Calculated properties

Crystal	Case	Method	Lattice constant a [Å]	Lattice constant c [Å]	Density [g/cm³]	Mean distance to the nearest neighbour [Å]	Shortest distance from Cl to its first shell of neighbours [Å]	Longest distance from Cl to its first shell of neighbours [Å]	experimental value
chloromagnesite (anhydrous magnesium chloride)	+3% (0001) biaxial strain	PBE+D3(BJ)	3.725	17.22	2.291	2.531	2.531	2.531	unstrained MgCl2 (R-3m): a = 3.632, c = 17.795 Å, density 2.3 g/cm³ (298 K)